[r²SCAN+D4] niobium dioxide bromide (Pbcm): formation energy = -2.38 eV per atom